r²SCAN+rVV10 gives the reaction Ru(tmm)(CO)3 → Ru(tmm)(CO)2* + CO (Ru(tmm)(CO)3 = tricarbonyl(trimethylenemethane)ruthenium) at a full inhibitor layer of butanoic acid (bound by nPrCOOH + OH* → C4H7O2* + H2O; 3.4 per nm²), less one molecule per cell, on non-crystalline SiO2 with 4.1 surface OH groups per square nanometer (slab cell with a surface area of 1.45 nm²) (remark: not checked against measurements; an unconfirmed saddle; one patch of a glass that a learned potential made; the slab has a lower form) a transition-state energy relative to the separated reactants of 1.10 eV, an activation barrier from the adsorbed state of 1.73 eV and a change in transition-state energy on inhibition, inhibited minus uninhibited, most favourable site on each surface of 0.07 eV.